According to DFT-PBEsol, NbW2Pt3 (P4/mmm) has a lowest optical phonon at the zone centre (negative if imaginary) of 70.65 cm⁻¹, a resistivity from phonons at 300 K (in the basal plane) of 15.43 μΩ cm, a resistivity from phonons at 300 K (along c) of 25.68 μΩ cm, an electron-phonon coupling constant λ of 0.588 and an electrons' mean free path at 300 K of 6.540 nm.
According to rVV10, ordered PtS$_{0.5}$Se$_{1.5}$ (Cm, no. 8) (at 2 GPa) has a lowest optical phonon at the zone centre (negative if imaginary) of 88.68 cm⁻¹.
According to r2SCAN+D3(BJ)-ATM, RhAsTe (P2$_1$3, no. 198) has a formation energy of -0.58 eV/atom.
Measurements on Li3PO4 (phase not stated) find a formation enthalpy of -2095.8 kJ/mol (298.15 K). According to MS2, Li$_3$PO$_4$ (I$\bar{4}$2m, no. 121) has a formation energy of -2.53 eV/atom.
According to r2SCAN+SOC, Au3NbTe4 (P-43m) has a formation energy of -0.30 eV/atom.
At the PET-OMat-S (machine-learned potential) level, ordered Ta$_2$W$_{0.5}$Mo$_{0.5}$ (P4/mmm, no. 123) shows a volume of 17.4 Å³/atom.
At the DFT-HSE06 level, ZnAl$_2$Se$_3$S (Cm, no. 8) (remark: doubtful: it includes the strain energy of another functional's geometry) shows an energy of mixing from ZnAl2Se4 and ZnAl2S4 in the P-42m structure of 4.695 meV/atom.
At the DFT-r2SCAN level, Lu2GaAl2N5 (I-4m2) shows a volume of 12.9 Å³/atom.